Compound & Space group & Theory & Result \\
\hline
Li$_4$ZnH$_6$ & Cc & r²SCAN & Zn-site V$_{zz}$ 1.43 ×10²¹ V/m²; quadrupole asymmetry parameter for zinc 0.77; magnitude of C$_Q$(Zn) 4.23 MHz; frequency of the uppermost Zn NQR line 1.16 MHz \\
La$_4$GeBiSe$_2$ & P2/m & r2SCAN+rVV10 & N(E$_F$) with SOC 0.30 per eV per atom \\
YRu$_4$P$_3$ & P4/mmm & r²SCAN & g(E$_F$) 0.53 per eV per atom \\
Rb$_2$TlCeCl$_6$ & P2$_1$/c & r2SCAN+U shifted to the HSE06 gap & long-wavelength refractive index 1.60; high-frequency relative permittivity 2.57; index of refraction n for 589 nm light 1.62; long-wavelength birefringence 0.008; Δn at 589 nm 0.009; Abbe value 52 \\
LiScUS$_4$ & Imma & HSE & calculated minimum direct band gap 1.98 eV \\
GdBi2O4I & P4/mmm & r²SCAN & I-site V$_{zz}$ 12.2 ×10²¹ V/m²; quadrupole asymmetry parameter for iodine 0.00; magnitude of C$_Q$(I) 203 MHz; frequency of the uppermost I NQR line 60.9 MHz \\
Mn$_2$TaAl & P4/mmm & r²SCAN & Mn-projected spin moment magnitude from a calculation with spin-orbit coupling 2.81 μB; Ta-projected spin moment magnitude from a calculation with spin-orbit coupling 0.80 μB; spin contribution to the total magnetic moment with SOC 4.18 μB per formula unit \\
CeGe₂O₆ & C2/c & r²SCAN & effective mass of holes at 2° to the c-axis 7.6 m0; hole eff. mass (b direction) 8.9 m0; hole effective mass m$_h$* at 2° from the (100) normal 34 m0 \\
Mn$_2$C & P$\bar{3}$1m & r²SCAN & unscreened Drude plasma energy 3.45 eV; unscreened plasma energy (minimum over polarisation directions) 3.20 eV; energy of the lowest plasmon mode 12.70 eV; solar absorptance of an opaque sample 46 %; visible transmittance T$_{vis}$ at a film thickness of 10 nm 27 %; spectral extent of optical hyperbolicity 0.00 eV \\
La$_2$Te$_4$SeS & Amm2 & HSE & calculated SOC-corrected band gap 0.00 eV \\
Ba$_7$ZnBi$_2$O$_2$ & I4/mmm & r2SCAN+rVV10 & N(E$_F$) with SOC 0.18 per eV per atom \\
Pd$_2$Sn & P6$_3$/mmc & r²SCAN & resistivity–mean free path product along the worst axis 13.2 ×10⁻¹⁶ Ω m² \\
RuRhPt2 & R3m & r²SCAN & unscreened plasma frequency 7.46 eV; rms Fermi velocity ⟨v_F²⟩^(1/2) 5.20 ×10⁵ m/s; resistivity–mean free path product (ρλ) 4.97 ×10⁻¹⁶ Ω m²; lowest plasma frequency ω$_p$ 5.90 eV; largest principal plasma frequency 8.12 eV; resistivity scaling figure of merit ρλ for the best axis 4.21 ×10⁻¹⁶ Ω m² \\
YMnIrGe$_2$ & I$\bar{4}$m2 & r²SCAN & average QTAIM charge of Y 1.71 e; average QTAIM charge of Mn 0.66 e; average QTAIM charge of Ir -1.25 e; average QTAIM charge of Ge -0.56 e \\
La$_4$PdGe$_2$ & I$\bar{4}$2d & r²SCAN & average QTAIM charge of La 1.34 e; average QTAIM charge of Pd -1.67 e; average QTAIM charge of Ge -1.85 e \\
KInMo$_2$O$_8$ & Pnma & HSE & calculated band gap E$_g$ 5.30 eV \\
Li$_4$InBr$_5$ & P3m1 & HSE & calculated minimum direct band gap 2.41 eV; calculated SOC-corrected band gap 2.08 eV \\
ErRe$_2$ & P6$_3$/mmc & r²SCAN & avg. Bader vol. (Er) 14.3 Å3; avg. Bader vol. (Re) 20.2 Å3 \\
BaZn$_2$Ge$_2$ & I4/mmm & r²SCAN & magnitude of C$_Q$(Zn) 6.73 MHz; frequency of the uppermost Zn NQR line 2.02 MHz; Ge-site V$_{zz}$ -12.9 ×10²¹ V/m²; quadrupole asymmetry parameter for germanium 0.00; magnitude of C$_Q$(Ge) 61.3 MHz; frequency of the uppermost Ge NQR line 10.2 MHz \\
Hf$_3$AuC & Pm$\bar{3}$m & r²SCAN & Hf-site V$_{zz}$ -55.1 ×10²¹ V/m²; quadrupole asymmetry parameter for hafnium 0.00; magnitude of C$_Q$(Hf) 4488 MHz; frequency of the uppermost Hf NQR line 962 MHz; Au-site V$_{zz}$ 0.00 ×10²¹ V/m²; C-site V$_{zz}$ 0.00 ×10²¹ V/m² \\
C$_4$H$_8$N$_{10}$O$_6$ & P2$_1$/c & r2SCAN+rVV10 & splitting of the top two valence bands 0.00 eV \\
Nb$_2$Au & P4/nmm & r²SCAN & real dielectric function ε$_1$(633 nm) 0.11; imaginary relative permittivity (2nk) at 633 nm 31 \\
TlNpGeO5 & C2/c & r2SCAN shifted to the HSE06 gap & n (λ = 589 nm, E at 24° to a) 2.14; 589 nm refractive index along an indicatrix axis inclined at 23° to b 2.15; n(589 nm) at 15° from c 2.19 \\
Hf$_2$WB$_6$ & P6/mmm & r²SCAN & Hf 5d orbital occupancy per atom 3.1; occupied Hf 5d band center relative to the Fermi level -4.86 eV; W 5d orbital occupancy per atom 4.8; occupied W 5d band center relative to the Fermi level -4.15 eV; B 2p orbital occupancy per atom 2.5; occupied B 2p band center relative to the Fermi level -6.11 eV \\